First-principles data

compound, symmetry, system, functional, result
MnRu₂Li, R3̄m, at p = 12 GPa, PBEsol+DMFT, maximum dynamically screened moment of a d shell in the paramagnetic state 1.088 μ_B; instantaneous d-shell moment (maximum over sites) 2.265 μ_B; quasiparticle mass enhancement 1.844
FeCoNi3, R3m, at 8 GPa, PBEsol+DMFT, maximum dynamically screened moment of a d shell in the paramagnetic state 1.774 μ_B; instantaneous d-shell moment (maximum over sites) 2.363 μ_B
Ti3Pt12Cu, P4/mmm, on the lattice of Mn3Pt12Cu, PBEsol+DMFT, maximum dynamically screened moment of a d shell in the paramagnetic state 0.046 μ_B; instantaneous d-shell moment (maximum over sites) 1.559 μ_B; quasiparticle mass enhancement 1.014
Cd₂RhAl₃, R3̄m, at p = 10 GPa, PBEsol+DMFT, maximum dynamically screened moment of a d shell in the paramagnetic state 0.042 μ_B; instantaneous d-shell moment (maximum over sites) 1.034 μ_B; quasiparticle mass enhancement 1.020